HSE06 run on monoclinic KAsF6 (001) surface (space group C2/m, monoclinic), 4.2 Å film finished: surface energy = 0.04 J/m²
SCAN+rVV10 run on rhombohedral ordered LiMg0.5Zn0.5N (11-20) surface (space group R3m, rhombohedral), 8.7 Å film (remark: doubtful: it includes the strain energy of another functional's geometry) finished: surface energy = 1.51 J/m²
r²SCAN run on beta-Mn-type Mo3Al2C (001) surface, 3.4 Å film finished: surface energy = 2.59 J/m²
PET-OMat-S (machine-learned potential) run on Cd3Hg2Se5 (space group R3m), (11-20) surface, 8.6 Å film finished: surface energy = 0.20 J/m²
HSE06 run on cubic RuFeIrSi (110) surface (space group F-43m, cubic), 6.2 Å film (remark: doubtful: it includes the strain energy of another functional's geometry) finished: surface energy = 2.21 J/m²
PET-MAD-S 1.6 (machine-learned potential) run on tetragonal Mg5PdAg4 (101) surface (space group P4/mmm, tetragonal), 12.7 Å film finished: surface energy = 1.17 J/m²
LDA run on tetragonal Ca4PdAg (110) surface (space group P4/mcc, tetragonal), 10.4 Å film finished: surface energy = 0.91 J/m²
rev-vdW-DF2 run on tetragonal ordered Ba0.5Sr0.5Te (110) surface (space group P4/mmm, tetragonal), 10.2 Å film (remark: doubtful: it includes the strain energy of another functional's geometry) finished: surface energy = 0.38 J/m²
r2SCAN+SOC run on orthorhombic HfAuN (010) surface (space group Pmmn, orthorhombic), 10.1 Å film finished: surface energy = 1.61 J/m²
HSE06 run on orthorhombic Ca2In3 (100) surface (space group Fdd2, orthorhombic), 5.4 Å film (remark: doubtful: it includes the strain energy of another functional's geometry) finished: surface energy = 0.69 J/m²
PET-OMAD-S (machine-learned potential) run on orthorhombic HfTiBi (100) surface (space group Pnma, orthorhombic), 10.9 Å film finished: surface energy = 1.72 J/m²
HSE06 run on tetragonal Sc5CoAg4 (110) surface (space group P4/mmm, tetragonal), 4.6 Å film (remark: doubtful: it includes the strain energy of another functional's geometry) finished: surface energy = 1.27 J/m²